First-principles data

r²SCAN+rVV10 predicts that a surface Cu atom (bonded to O; 3.2 Å below the adsorbate-free surface's top heavy atom; one of 6 alike) beside reacted AlMe3 (split into CH3Al (on O), CH3 (on O) and CH3CuO (with CuO from the slab, with no bond to the surface)) on bare Cu₂O (111) substrate (surface coverage 0.81 nm⁻²) (remark: another termination may be more stable; the surface is metastable, as it has a lower form; includes a rearrangement of the slab; other products may be lower) has a bond length Cu-O of 1.95 Å.